The reaction O-H* + O-Si(SiCl3)Cl2* → (O)2Si(SiCl3)Cl* + HCl (later ligand exchange; following O-H* + Si2Cl6 → O-Si(SiCl3)Cl2* + HCl; the grafted Si is bonded to one OH of the surface; SiCl3 = trichlorosilyl) on monoclinic HfO<sub>2</sub>(-111) bearing 2.3 terminal OH and 2.3 bridging OH per nm² (hydroxylated) (calculated in a cell of 1.31 square nanometers) was studied in r2SCAN+rVV10 (remark: not checked against measurements; a surface group had already gained or lost an atom, unlike in the equation; the starting fragment isn't quite the equation's), where its energy of the separated products relative to the initial state equals 0.84 eV.
Within rev-vdW-DF2, the elementary step AlHI* + * → AlI* + H* on Ni<sub>2</sub>Al<sub>3</sub>(10-11) with Al termination (remark: this method puts whole depositions too far uphill) is found to have a ΔE<sub>rxn</sub> (species adsorbed separately) of -0.22 eV.
Within optB88-vdW//rev-vdW-DF2, CHC(CH)N(a) → CHCCH(a) + N(a) on CoSi<sub>2</sub>(110)-Co/Si (remark: not checked against measurements) is found to have a ΔE<sub>rxn</sub> (species adsorbed separately) of 1.28 eV.
Within RPBE//rev-vdW-DF2, the surface reaction N<sub>2</sub>O* → NO* + N* over Ir(111) in the presence of 3.1 adsorbed acac groups per nm² (1.61 nm² cell, acac: acetylacetonate) (remark: not checked against measurements; an adsorbed state may be short-lived; the layer rearranges into a lower form than its reference; the layer has a lower arrangement that the search missed; the search may have missed a lower arrangement of the layer) is found to have a ΔE<sub>rxn</sub> (species adsorbed separately) of -0.72 eV.
the fragmentation of surface-bound AlCp(CH<sub>3</sub>CH(CH<sub>2</sub>)CH<sub>3</sub>)2 into Al(CH<sub>3</sub>CH(CH<sub>2</sub>)CH<sub>3</sub>)2 and cyclopentadienyl adsorbates on the aluminum/ruthenium-terminated (110) facet of RuAl was studied in optB88-vdW//rev-vdW-DF2 (remark: this method puts whole depositions too far uphill; an adsorbate's ring lies on the surface, and has nearly left its metal), where its ΔE<sub>rxn</sub> (species adsorbed separately) equals -0.24 eV.
Within rev-vdW-DF2, the reaction HCOOH* → HCOO* + H* on Mo(321) precovered with 3.6 N(CH3)2 per nm² (1.11 nm² cell) (remark: not checked against measurements) is found to have a ΔE<sub>rxn</sub> (species adsorbed separately) of -1.44 eV.
the elementary step SiH<sub>3</sub>Cl* → SiH<sub>2</sub>Cl* + H* on TaSi<sub>2</sub>(10-12) (Si termination) with CH<sub>3</sub> pre-adsorbed at 7.9 per nm² (1.53 nm² of surface per periodic cell) was studied in r2SCAN+rVV10//rev-vdW-DF2 (remark: not checked against measurements; the surface itself rearranges; an adsorbed state may be short-lived; it may split as it lands; the layer has a lower arrangement that the search missed), where its ΔE<sub>rxn</sub> (species adsorbed separately) equals -1.15 eV.
The etch step (*N)SiF3 + HF(g) + NH3(g) → *NH + NH3(g) + SiF4(g) (HF breaking the last Si-N back bond, with NH3 as the proton's relay; once the site has reacted with 2 HF) on a-Si<sub>3</sub>N<sub>4</sub> (NH<sub>2</sub> areal density = 4.3 nm⁻², NH areal density = 4.3 nm⁻²) (Si site with initial Si-F bond lengths of 1.57, 1.58 and 1.59 Å and Si-N of 1.68 Å, cleavage of the 1.68 Å bond, 1.16 nm² surface cell) was studied in HSE06-D3(BJ)//r2SCAN+rVV10 (remark: not checked against measurements; its edge-sharing tetrahedra may be unusually reactive; one patch of a glass that a learned potential made; one site of one small amorphous model; the reference surface relaxed to a lower form; the surface is metastable, as it has a lower form), where its reaction energy from separated reactants to separated products equals -0.67 eV, its energy of the adsorbed products relative to the separated reactants equals -2.01 eV and its E<sub>des</sub> (both gaseous products together) equals 1.34 eV.
the surface reaction TiBr<sub>4</sub>* + SiH<sub>3</sub>* → TiBr<sub>3</sub>* + SiH<sub>3</sub>Br* on the mixed Si/Ti-terminated C54-TiSi<sub>2</sub>(131) surface (axes a < b < c) was studied in rev-vdW-DF2 (remark: this method puts whole depositions too far uphill), where its ΔE<sub>rxn</sub> (species adsorbed separately) equals 0.28 eV.
Within RPBE//rev-vdW-DF2, HCHO* → HCO* + H* on Si-terminated HfSi(210) (b < c < a) (remark: not checked against measurements) is found to have a ΔE<sub>rxn</sub> (species adsorbed separately) of 0.33 eV.
The etch step ClF3(g) → ClF (near the surface, with no covalent bond to it) + 2 F (each on 2 Zr), with the surface's O-Zr and O-O formed (ClF3 breaking its Cl-F bond) on bare monoclinic ZrO2(001) (1.07 nm² cell) was studied in r2SCAN+rVV10 (remark: not checked against measurements; other bonds change too; the surface is metastable, as it has a lower form), where its reaction energy from the separated reactants to the product equals -4.32 eV.
Within r2SCAN+rVV10, the reaction H* + H* → H2(g) (recombinative desorption) at two neighbouring top atoms (N-H and N-H) on InN(000-1):H (0.75 ML H coverage, 1.30 nm² surface cell) (remark: not checked against measurements; its electronic state is in doubt) is found to have a ΔE(ads. products), pre-desorption reaction energy of 4.67 eV and a product desorption energy of 0.06 eV.